At the PBEsol level, CsNa2LaCl6 in R3 shows a bulk modulus K of 15 GPa.
At the r²SCAN level, Al2BSb3 in I-4m2 shows a bulk modulus K of 65 GPa.
At the EAM (force field) level, MgCu5 in Cmmm (remark: doubtful: it relaxed to a cell whose proportions differ from the given one's by over 8%) shows a bulk modulus K of 108 GPa.
At the PET-MAD-S 1.6 (machine-learned potential) level, SnSiGe5C in Pm shows a bulk modulus K of 74 GPa.
At the HSE06 level, W8AlC3 in P422 shows a bulk modulus K of 323 GPa.
At the PBEsol level, Y6Al2O in Fm-3m shows a bulk modulus K of 68 GPa.
According to PBEsol, HfV2C in Cmmm has a bulk modulus K of 182 GPa.
At the rVV10 level, SnAs2Te4 in R-3m shows a bulk modulus K of 39 GPa.
At the PET-OMAD-S (machine-learned potential) level, VTa4MoC6 in P-3m1 shows a bulk modulus K of 304 GPa.
At the HSE06 level, Zr3In3Al2 in P-62m shows a bulk modulus K of 97 GPa.
According to PET-OMAD-S (machine-learned potential), NbRu2Mo5 in I4/mmm has a bulk modulus K of 259 GPa.
At the SevenNet-0 (machine-learned potential) level, Ir2PdMg3 in Cmmm shows a bulk modulus K of 127 GPa.
According to PET-OMat-S (machine-learned potential), Ti6NbMoGe4 in C2/m has a bulk modulus K of 134 GPa.
At the SG4 level, CdAl2SeTe3 in P1 shows a bulk modulus K of 30 GPa.
According to HSE06, SrAu2CuSn in I-4m2 has a bulk modulus K of 70 GPa.
At the SevenNet-l3i5 (machine-learned potential) level, Ti2CuC in P63/mmc shows a bulk modulus K of 131 GPa.
At the PET-OMAD-S (machine-learned potential) level, In5AlAs6 in Pmm2 shows a bulk modulus K of 55 GPa.
At the PBEsol level, ScY2AlN4 in R-3m shows a bulk modulus K of 193 GPa.
According to PET-OMAD-S (machine-learned potential), MgWS4 in P2/c has a bulk modulus K of 65 GPa.
According to PBEsol, ordered AlAs0.5Sb0.5 in I-42d has a bulk modulus K of 62 GPa.
According to LDA, ordered Mo3Sn0.5Ge0.5 in Pm-3 has a bulk modulus K of 254 GPa.
According to MACE-MPA-0 (machine-learned potential), InAgCu2Sn8 in I4/mmm has a bulk modulus K of 50 GPa.
According to HSE06, AuLiCu2 in P4/mmm has a bulk modulus K of 94 GPa.
According to GFN1-xTB (tight binding), In3P2As in C222 has a bulk modulus K of 62 GPa.
According to HSE06, Mg3Ag2In in P4/mmm (remark: doubtful: it relaxed to a cell whose proportions differ from the given one's by over 8%) has a bulk modulus K of 55 GPa.
At the AM05 level, NaKTe in F-43m shows a bulk modulus K of 14 GPa.
At the PBEsol level, BaGa2Se2Te2 in Cccm shows a bulk modulus K of 27 GPa.
At the PET-OMat-S (machine-learned potential) level, YTaGe in P4/nmm shows a bulk modulus K of 98 GPa.
According to PBEsol, ZnHgIn2F10 in P-1 has a bulk modulus K of 35 GPa.
According to rVV10, ordered Hf3Te1.5Se0.5 in Amm2 has a bulk modulus K of 52 GPa.
At the PBEsol level, ordered HfIn0.5Ga0.5 in Amm2 shows a bulk modulus K of 116 GPa.
At the HSE06 level, Pd2AgSb in Fm-3m shows a bulk modulus K of 123 GPa.